DFT results

Calculations on Ag2CdSiO4 (space group I-4) with r2SCAN yield an incompressibility of 102 GPa.
Calculations on Ni2V2O7 (space group P21/c) with r2SCAN+U yield an incompressibility of 116 GPa.
Calculations on Mg4VO5 (space group R-3m) with r2SCAN+U yield an incompressibility of 170 GPa.
With r2SCAN, we obtain for Ba2AgO3 (space group Immm) an incompressibility of 86 GPa.
With r2SCAN+rVV10, we obtain for rock-salt yttrium bismuthide an incompressibility of 60 GPa.
With r2SCAN+U+rVV10, we obtain for CuMn2O6 (space group P-31m) an incompressibility of 175 GPa.
Calculations on rubidium metaarsenite (space group Pbcm) with r2SCAN+rVV10 yield an incompressibility of 25 GPa.
With r2SCAN, we obtain for RhSn2 (space group I4/mcm) an incompressibility of 123 GPa.
With r2SCAN+rVV10, we obtain for Cs2AgNbS4 (space group Fddd) an incompressibility of 19 GPa.
With r2SCAN, we obtain for Li7Ti5O12 (space group C2/m) an incompressibility of 127 GPa.
With r2SCAN, we obtain for delafossite copper scandium oxide (space group R-3m) an incompressibility of 150 GPa.
With r2SCAN+rVV10, we obtain for Ag2CdSiS4 (space group Pc) an incompressibility of 63 GPa.